First-principles data

## Ir$_3$W (Pm$\bar{3}$m, #221), (1 1 1) surface, 4.5 Å film
SOGGA results
DOS within ~0.2 eV of E$_F$: 1.119 states/eV per atom

## AuGa, (10-10) film, about 10 Å thick, with Pb for the outermost Ga
hybrid DFT (HSE06) results
remark: doubtful
DOS within ~0.2 eV of E$_F$: 0.311 states/eV per atom

## Ag$_5$AuY$_6$ (P2/m, #10), Ca$_{Y}$ (14-fold site), 1 in 12
DFT (r2SCAN) results
DOS within ~0.4 eV of E$_F$: 0.648 states/eV per atom

## CaCuO2 (P4/mmm), W substituting for Ca, 1 in 8
PBEsol+DMFT results
maximum PM-phase persistent d-shell moment: 0.041 Bohr magnetons
maximum equal-time d-shell moment: 0.513 Bohr magnetons

## A15 Nb3Ge (Pm-3n), Au substituting for Nb, 1 in 24
hybrid DFT (HSE06) results
substitutional energy: -0.15 eV

## C$_3$W$_2$Zr$_2$ (R$\bar{3}$m, #166)
N12 results
DOS within ~0.4 eV of E$_F$: 0.324 states/eV per atom

## Mg3ZnHgSTe4 (Cm)
PET-MAD-S 1.6+D3(BJ) (machine-learned potential) results
volume: 30.3 Å³ per atom

## AlCo$_2$Si (Fm$\bar{3}$m, #225)
hybrid DFT (HSE06) results
DOS within ~0.4 eV of E$_F$: 0.216 states/eV per atom
spin polarisation near the Fermi level: 23.13 %
highest spin moment of any atom: 0.935 Bohr magnetons

## AsFr$_3$ (P6$_3$/mmc, #194), (0001) surface, 5.7 Å film
r2SCAN+D3(BJ)+SOC results
remark: doubtful: it includes the strain energy of another functional's geometry
E$_{surf}$: 0.21 J/m^2

## beta-YPS, Cd$_{Si}$, 1 in 6
DFT (PBEsol) results
substitutional energy: 10.80 eV

## anti-CdCl2-type dicesium oxide, Li$_{i}$[0], 36-atom cell
DFT (r2SCAN) results
remark: doubtful: the moment doesn't fit the electron count, so bands are partly filled on this k-mesh
total spin magnetic moment of the cell: 0.774 Bohr magnetons
highest spin moment of any atom: 0.022 Bohr magnetons

## AgGa$_4$Ge$_3$Sr$_2$ (C222, #21), In$_{Ga}$ (site 2 of 3), 1 in 12
BEEF-vdW results
remark: doubtful: it includes the strain energy of another functional's geometry
substitutional energy: 0.40 eV